Calculated properties

[r2SCAN] ordered Hf0.4Zr0.2Ti0.4OsIrAl(10-2) (space group C2): surface energy σ = 2.71 J m⁻²
[r2SCAN+rVV10] Ce2Ac2O7(331) (space group Fd-3m): surface energy σ = 1.16 J m⁻²
[r2SCAN+rVV10] Cs2CaHgF6(210) (space group Fm-3m): surface energy σ = 0.64 J m⁻²
[r2SCAN] Zn2SnS4(001) (space group I-4): surface energy σ = 0.56 J m⁻²
[PBEsol] TiVMoN3(11-23) (space group R3): surface energy σ = 3.14 J m⁻²
[PBEsol] La4NiBi2 (space group I-42d), (116) surface, no spin: surface energy σ = 0.84 J m⁻²
[r2SCAN] Sr2CoAlO5 (space group Ima2), (010) surface (remark: perhaps lowered by a distortion): surface energy σ = 1.08 J m⁻²
[r2SCAN] TiTa2(221) (space group P42/mnm): surface energy σ = 2.49 J m⁻²
[r2SCAN] Mg3ZnInGa7Te16 (space group P-4), (100) surface (remark: may be polar): surface energy σ = 0.43 J m⁻²
[r2SCAN] Sr6AlZr2Ge2TaO18(112) (space group I4/m): surface energy σ = 1.33 J m⁻²
[r2SCAN+rVV10] LiCu2SbS4(110) (space group I-4) (remark: may be polar): surface energy σ = 0.59 J m⁻²
[r2SCAN] Zr24O7N20 (space group P-31m), (0001) surface: surface energy σ = 0.13 J m⁻²
[r2SCAN] A15 Mo3Ga(211): surface energy σ = 2.89 J m⁻²
[r2SCAN] Be13Al2Si13P28(015) (space group P1) (remark: may be polar): surface energy σ = 1.20 J m⁻²
[r2SCAN] Cu6Ge(11-20) (space group R-3m): surface energy σ = 1.32 J m⁻²
[r2SCAN] ordered Ba0.25Sr0.75Ag(201) (space group Pm): surface energy σ = 0.51 J m⁻²
[r2SCAN] Ca6Cd2As2S5(021) (space group Cmmm): surface energy σ = 0.53 J m⁻²
[r2SCAN] Ga32BiAs8P23(101) (space group P-42m): surface energy σ = 0.79 J m⁻²
[r2SCAN] Y8AgIn7O24(210) (space group P-1): surface energy σ = 1.20 J m⁻²
[r2SCAN] HfRuIrIn(331) (space group F-43m): surface energy σ = 2.38 J m⁻²
[PBEsol] breithauptite (nickel antimonide), (20-21) slab, non-spin-polarized: surface energy σ = 0.99 J m⁻²
[r2SCAN] SrCu2Al(10-14) (space group R-3m): surface energy σ = 0.97 J m⁻²
[r2SCAN+D4] BC7(0001) (space group P63/mmc): surface energy σ = 0.21 J m⁻²
[r2SCAN] ordered PbZr0.5Ti0.5O3(110) (space group I4mm): surface energy σ = 0.90 J m⁻²
[r2SCAN] Pt8Ge (space group I4/mmm), (211) surface: surface energy σ = 1.56 J m⁻²
[r2SCAN] TaMoN2(10-11) (space group P3m1): surface energy σ = 2.72 J m⁻²
[r2SCAN] CsCuZrS3(010) (space group Cmcm): surface energy σ = 0.29 J m⁻²
[r2SCAN] Li3Bi3Te2O12 (space group Ia-3d), (211) surface: surface energy σ = 0.99 J m⁻²
[r2SCAN] PbIr2S4 (space group Fd-3m), (110) surface (remark: may be polar): surface energy σ = 0.60 J m⁻²
[r2SCAN] La2SiON2Cl2(110) (space group I-4): surface energy σ = 0.71 J m⁻²
[r2SCAN] Co3RhSn4 (space group P-62m), (10-10) surface: surface energy σ = 1.28 J m⁻²
[r2SCAN] Ti2FeCo3Si2(321) (space group Pn-3m): surface energy σ = 2.67 J m⁻²